Formula & Symmetry & Method & Result \\
\hline
SrPd(PO4)2 & P-3 & r2SCAN & m*_DOS (electrons) 39 m_e; Nc at room temperature 6.1e+21 cm^-3; energy separation to the next conduction band 0.00 eV; effective mass (holes) 3.4 m_e; valence band DOS mass 5.6 m_e; NV (300 K) 3.4e+20 cm^-3 \\
CsTlSiTe2S & C2/m & r2SCAN+rVV10 & m*_DOS (electrons) 1.3 m_e; Nc at room temperature 3.5e+19 cm^-3; energy separation to the next conduction band 0.37 eV; effective mass (holes) 1.1 m_e; valence band DOS mass 4.5 m_e; NV (300 K) 2.4e+20 cm^-3 \\
Cs2TlBr5 & Pnma & r2SCAN+rVV10 & m*_DOS (electrons) 0.60 m_e; Nc at room temperature 1.2e+19 cm^-3; energy separation to the next conduction band 0.00 eV; effective mass (holes) 1.7 m_e; valence band DOS mass 4.9 m_e; NV (300 K) 2.8e+20 cm^-3 \\
Pb9O4Br10 & P4/n & r2SCAN+rVV10 & m*_DOS (electrons) 1.7 m_e; Nc at room temperature 5.4e+19 cm^-3; energy separation to the next conduction band 0.00 eV; effective mass (holes) 3.4 m_e; valence band DOS mass 4.6 m_e; NV (300 K) 2.4e+20 cm^-3 \\
cubic Sm2O3 & - & r2SCAN & m*_DOS (electrons) 0.53 m_e; Nc at room temperature 9.8e+18 cm^-3; energy separation to the next conduction band 0.50 eV; effective mass (holes) 5.5 m_e; valence band DOS mass 13 m_e; NV (300 K) 1.2e+21 cm^-3 \\
Sr2MnWO6 & P21/c, No. 14 & r2SCAN+U & m*_DOS (electrons) 3.5 m_e; Nc at room temperature 1.7e+20 cm^-3; gap to the next-higher conduction band in the same spin channel 0.00 eV; effective mass (holes) 6.3 m_e; valence band DOS mass 7.1 m_e; NV (300 K) 4.8e+20 cm^-3 \\
MgAl2TeS6 & C2/c & r2SCAN & m*_DOS (electrons) 2.5 m_e; Nc at room temperature 1e+20 cm^-3; energy separation to the next conduction band 0.05 eV; effective mass (holes) 1.4 m_e; valence band DOS mass 2.9 m_e; NV (300 K) 1.2e+20 cm^-3 \\
Zr2ON2 & P1, No. 1 & r2SCAN & m*_DOS (electrons) 0.71 m_e; Nc at room temperature 1.5e+19 cm^-3; energy separation to the next conduction band 0.54 eV; effective mass (holes) 2.0 m_e; valence band DOS mass 3.5 m_e; NV (300 K) 1.6e+20 cm^-3 \\